{"compound": "ZnGeO3 ilmenite", "lab value": "a = 4.957, c = 13.86 Å (ilmenite type, high-pressure phase)", "method": "GGA-PBEsol", "unit cell dimension a [angstrom]": 4.982, "unit-cell parameter c [angstrom]": 13.83, "theoretical density [g/cc]": 6.235, "mean NN distance [angstrom]": 1.903, "shortest interatomic contact [angstrom]": 1.881}
{"compound": "Ba3Al2Si2", "space_group": "Immm", "system": "Ge substituting for Si, 25% Ge", "method": "r²SCAN", "electronic density of states near the Fermi level (within about 0.4 eV) [states/eV per atom]": 0.419}
{"compound": "orthorhombic Zn5S3SeTe(100) slab", "space_group": "Imm2", "system": "4.0 Å thin film", "method": "GGA-PBE", "E_surf [J/m^2]": 0.2}
{"compound": "trigonal Pb3SSeTe(11-20) slab", "space_group": "P3m1", "system": "10.9 Å thin film", "method": "PET-OMAD-S (machine-learned potential)", "E_surf [J/m^2]": 0.5}